Compound & Space group & Case & Functional & Result \\
\hline
Fe$_{4}$GaGeTe$_{3}$ & No. 164 & - & r2SCAN meta-GGA & volume 22.8 A^3/atom \\
ZrMoN$_{2}$ & No. 62 & (111) facet & r2SCAN meta-GGA & surface formation energy 2.09 J m⁻² \\
Ge$_{2}$TeI$_{2}$ & No. 166 & (01$\bar{1}$8) facet & r2SCAN meta-GGA & surface formation energy 0.08 J m⁻² \\
BaGeNb₂O₁₂Th₂ & C2/c, monoclinic & temperature: 600 & Boltzmann equation in r2SCAN & average phonon broadening relative to mode frequency at 600 K from the BTE with the r2SCAN functional 8.26 % \\